1. Sr3Zr2RuO9 [P4/mmm], neutral O vacancy defect (site 2 of 4), 30-atom cell: DFT-HSE06 total magnetic moment per cell 2 μB, maximum spin magnetic moment on a single atom 0.690 μB
2. RhCo2Ni3Al6 [P4mm], Ge replacing Al (site 4 of 6), 1 in 24: BEEF-vdW (remark: doubtful) total magnetic moment per cell 2.157 μB
3. Ti4CrCN4 [R-3m], neutral N vacancy (next to 3 Cr and 3 Ti), 40-atom cell: DFT-HSE06 total magnetic moment per cell 6.444 μB, maximum spin magnetic moment on a single atom 2.477 μB
4. CaSnO3 [R-3], Nb substituting for Sn, 1 in 8: DFT-r2SCAN total magnetic moment per cell 1 μB, maximum spin magnetic moment on a single atom 0.484 μB
5. chalcopyrite AgAlSe2 [I-42d], Co substituting for Al, 6.25% Co: DFT-r2SCAN total magnetic moment per cell 4 μB, maximum spin magnetic moment on a single atom 2.511 μB
6. SnI2O6F2 [P21], neutral I vacancy defect (site 2 of 2), 44-atom cell: optB86b-vdW total magnetic moment per cell 1 μB, maximum spin magnetic moment on a single atom 0.353 μB
7. scheelite-type strontium molybdate [I41/a], Ag replacing Mo, 1 in 4: DFT-PBEsol total magnetic moment per cell 3 μB, maximum spin magnetic moment on a single atom 0.482 μB
8. Ru2IrCo2 [R3m], Au replacing Co (next to 6 Co and 6 Ru), 25% Au: DFT-PBEsol (remark: doubtful) total magnetic moment per cell 3.449 μB
9. InGeS3, Zn replacing In in a sheet, 1 in 8: DFT-HSE06 total magnetic moment per cell 1 μB, maximum spin magnetic moment on a single atom 0.061 μB
10. Cu2ZnSnSe4 [I-42m], Ir substituting for Cu, 1 in 8: DFT-r2SCAN (remark: doubtful: the moment doesn't fit the electron count, so bands are partly filled on this k-mesh) total magnetic moment per cell 0.963 μB, maximum spin magnetic moment on a single atom 0.475 μB
11. Mg2Cd3S3Se2 [Cm], N replacing S (next to 1 Cd and 3 Mg), 1 in 9: DFT-PBEsol (remark: doubtful: the moment doesn't fit the electron count, so bands are partly filled on this k-mesh) total magnetic moment per cell 0.537 μB, maximum spin magnetic moment on a single atom 0.085 μB
12. 2H-tungsten disulfide [P63/mmc], Au replacing W, 1 in 8: vdW-DF-C09 (remark: doubtful) total magnetic moment per cell 0.242 μB, maximum spin magnetic moment on a single atom 0.084 μB